| Compound | Symmetry | Case | Functional | Remark | Result | lab value |
|---|---|---|---|---|---|---|
| SnHgPb2S4 | Pmm2 | - | PBEsol | - | reflectance at 589 nm 48.43 %; extinction coefficient at 589 nm 2.278; refractive index at 193 nm 1.098; extinction coefficient at 193 nm 1.701 | - |
| Ti2TaAl3 | Cmmm | - | PBEsol | - | reflectance at 589 nm 52.20 %; refractive index at 589 nm 3.076; extinction coefficient at 589 nm 3.021; refractive index at 193 nm 1.969; extinction coefficient at 193 nm 2.763 | - |
| PbHgAg2S2Te2 | Aem2 | - | PBEsol | - | reflectance at 589 nm 30.76 %; extinction coefficient at 589 nm 1.269; refractive index at 193 nm 1.548; extinction coefficient at 193 nm 1.883 | - |
| Mg2TeO5 | Cmcm | - | PBEsol | - | reflectance at 589 nm 10.54 %; extinction coefficient at 589 nm 0.000; extinction coefficient at 193 nm 0.197 | - |
| Ga2Hf6Ge | P4/mmm | - | r2SCAN-L | - | reflectance at 589 nm 57.41 %; refractive index at 589 nm 3.644; extinction coefficient at 589 nm 3.558; refractive index at 193 nm 1.321; extinction coefficient at 193 nm 2.132 | - |
| Cu6SiGe | Pmm2 | -3% uniaxial strain along [100], other dimensions held | PBEsol | - | reflectance at 589 nm 50.27 %; refractive index at 589 nm 2.950; extinction coefficient at 589 nm 2.851; refractive index at 193 nm 1.417; extinction coefficient at 193 nm 2.076 | - |
| CoFe3N4 | P-43m | - | MVS | - | reflectance at 589 nm 68.42 %; refractive index at 589 nm 2.633; extinction coefficient at 589 nm 4.489; refractive index at 193 nm 1.229; extinction coefficient at 193 nm 1.684 | - |
| CoW4Nb5 | P4/mmm | - | LDA | - | reflectance at 589 nm 61.50 %; refractive index at 589 nm 3.054; extinction coefficient at 589 nm 3.911; refractive index at 193 nm 0.984; extinction coefficient at 193 nm 3.024 | - |
| Ni6SnMn | P4/mmm | - | PBEsol | - | reflectance at 589 nm 66.42 %; refractive index at 589 nm 2.733; extinction coefficient at 589 nm 4.315; refractive index at 193 nm 1.366; extinction coefficient at 193 nm 2.006 | - |
| ditantalum boride (Ta2B) | I4/mcm | +4.5% isotropic strain within the (001) plane | r2SCAN | - | reflectance at 589 nm 50.70 %; refractive index at 589 nm 3.981; refractive index at 193 nm 2.481; extinction coefficient at 193 nm 2.202 | - |
| ordered CaIn0.5Ga0.5N | P4mm | - | PBEsol | - | reflectance at 589 nm 29.75 %; refractive index at 589 nm 2.380; extinction coefficient at 589 nm 1.459; refractive index at 193 nm 1.346; extinction coefficient at 193 nm 1.516 | - |
| Ga2HgNiSr | P4/mmm | - | PBEsol | - | reflectance at 589 nm 55.86 %; refractive index at 589 nm 2.776; extinction coefficient at 589 nm 3.301; refractive index at 193 nm 0.921; extinction coefficient at 193 nm 1.856 | - |
| AlGaNAs | Pmm2 | - | r2SCAN | - | reflectance at 589 nm 24.78 %; refractive index at 589 nm 2.947; extinction coefficient at 589 nm 0.305; refractive index at 193 nm 2.358; extinction coefficient at 193 nm 2.465 | - |
| Al5FeTi4 | P4/mmm | - | OFR2 | - | reflectance at 589 nm 51.21 %; refractive index at 589 nm 3.260; extinction coefficient at 589 nm 2.929; refractive index at 193 nm 1.846; extinction coefficient at 193 nm 2.614 | - |
| bismuth oxytelluride (Bi2O2Te) | I4/mmm | - | PBEsol | - | reflectance at 589 nm 47.12 %; refractive index at 589 nm 4.948; extinction coefficient at 589 nm 1.431; refractive index at 193 nm 1.304; extinction coefficient at 193 nm 1.880 | - |
| CdZnCaSeO6 | R3 | at the lattice parameters of CaZnCdTeO6 | r2SCAN | - | reflectance at 589 nm 13.74 %; refractive index at 589 nm 2.178; extinction coefficient at 589 nm 0.009; refractive index at 193 nm 2.249; extinction coefficient at 193 nm 0.400 | - |
| NiNbTa2Zr2 | C2/m | - | PBEsol | - | reflectance at 589 nm 62.88 %; refractive index at 589 nm 2.997; extinction coefficient at 589 nm 4.040; refractive index at 193 nm 1.326; extinction coefficient at 193 nm 2.574 | - |
| RhNb | P2/m | - | BEEF-vdW | - | reflectance at 589 nm 61.50 %; refractive index at 589 nm 3.367; extinction coefficient at 589 nm 3.989; refractive index at 193 nm 0.925; extinction coefficient at 193 nm 2.779 | - |
| GaIr | Pnma | at the lattice parameters of IrSi | r2SCAN | - | reflectance at 589 nm 49.95 %; refractive index at 589 nm 2.709; extinction coefficient at 589 nm 2.810; refractive index at 193 nm 2.010; extinction coefficient at 193 nm 1.746 | - |
| ScB3N4 | P-43m | chemically ordered, P-43m | HSE06+BSE | - | reflectance at 589 nm 17.99 %; refractive index at 589 nm 2.473 | - |
| Al3Fe5 | Cmmm | +0.75% strain applied along the [001] axis | BEEF-vdW | doubtful | reflectance at 589 nm 58.59 %; refractive index at 589 nm 2.801; extinction coefficient at 589 nm 3.550; refractive index at 193 nm 1.905; extinction coefficient at 193 nm 1.873 | - |
| In8AuAg | C222 | - | PBEsol | - | reflectance at 589 nm 85.79 %; refractive index at 589 nm 1.332; extinction coefficient at 589 nm 5.661; refractive index at 193 nm 0.443; extinction coefficient at 193 nm 1.707 | - |
| indium monotelluride-II | - | -2% strain applied along the [110] axis | r2SCAN | - | reflectance at 589 nm 43.38 %; refractive index at 589 nm 4.308; extinction coefficient at 589 nm 1.503; refractive index at 193 nm 1.250; extinction coefficient at 193 nm 1.469 | - |
| Zn2LaGeC | Cmcm | - | PBEsol | - | reflectance at 589 nm 48.51 %; refractive index at 589 nm 3.178; extinction coefficient at 589 nm 2.690; refractive index at 193 nm 1.202; extinction coefficient at 193 nm 2.031 | - |
| ordered Ba0.5Sr0.5Co2P4 | P4/mmm | +3% (001) biaxial strain, out-of-plane dimension fixed | PBEsol | - | reflectance at 589 nm 44.38 %; refractive index at 589 nm 3.101; extinction coefficient at 589 nm 2.342; refractive index at 193 nm 1.975; extinction coefficient at 193 nm 1.970 | - |
| AlB2-type NbB2 | P6/mmm | +1.5% shear strain between [11-20] and [0001] | AM05 | - | reflectance at 589 nm 71.65 %; refractive index at 589 nm 1.997; extinction coefficient at 589 nm 4.381; refractive index at 193 nm 2.467; extinction coefficient at 193 nm 2.200 | - |
| silver aluminium selenide (AgAlSe2) | Amm2 | - | PBEsol | - | reflectance at 589 nm 26.43 %; refractive index at 589 nm 3.029; extinction coefficient at 589 nm 0.486; refractive index at 193 nm 1.854; extinction coefficient at 193 nm 2.092 | AgAlSe2 (chalcopyrite, I-42d): refractive index = 2.47 |
| MnIn3Mg2S8 | R-3m | - | MGGAC | - | reflectance at 589 nm 13.75 %; refractive index at 589 nm 2.129; extinction coefficient at 589 nm 0.288; refractive index at 193 nm 2.623; extinction coefficient at 193 nm 1.442 | - |
| LaGaSn | P6/mmm | - | PBEsol | - | reflectance at 589 nm 59.72 %; refractive index at 589 nm 3.080; extinction coefficient at 589 nm 3.733; refractive index at 193 nm 0.773; extinction coefficient at 193 nm 2.322 | - |
| PbGe2Si5 | Pmm2 | pressure: 4 GPa | r2SCAN | - | reflectance at 589 nm 42.45 %; refractive index at 193 nm 0.982; extinction coefficient at 193 nm 2.756 | - |
| Au5W | P-62m | +1.2% isotropic strain within the (0001) plane | r2SCAN | - | reflectance at 589 nm 49.15 %; refractive index at 589 nm 3.769; extinction coefficient at 589 nm 2.628; refractive index at 193 nm 1.338; extinction coefficient at 193 nm 2.052 | - |
| ordered PtSSe0.5Te0.5 | P2_1/m | - | BEEF-vdW | - | reflectance at 589 nm 54.28 %; refractive index at 589 nm 3.844; extinction coefficient at 589 nm 3.189; refractive index at 193 nm 1.841; extinction coefficient at 193 nm 1.661 | - |